Compound; Space group; Case; Functional; Result
ScHfAs; No. 129; constrained to the ScHfSb lattice; PBEsol; computed electronic band gap 0.00 eV
TaRe3S5Te3; No. 6; -; rev-vdW-DF2; D(E) averaged from about 0.4 eV below to about 0.4 eV above E_F 0.284 states/eV per atom
Ga3AlBSb5; No. 160; -; r²SCAN; elastic Debye temperature θ_D 290.2 K
As4Te3; No. 166; -; LDA; D(E) averaged from about 0.4 eV below to about 0.4 eV above E_F 0.195 states/eV per atom
CuGeO3 (copper metagermanate); No. 161; -; MACE-MPA-0 (machine-learned potential); enthalpy of formation -1.21 eV per atom
Y6Rh2Al5ZnGe4; No. 38; -; r2SCAN+D3(BJ); enthalpy of formation -0.97 eV per atom
MnCu2TeO6; No. 146; -; mBEEF; "D(E) averaged from about 0.2 eV below to about 0.2 eV above E_F 0.504 states/eV per atom; spin polarization near the Fermi level 98.17 %; largest local spin magnetic moment μ_spin 3.448 μ_B"
PbSnZnSe3; No. 107; -; HSE06; atomic volume 26.3 Å³ per atom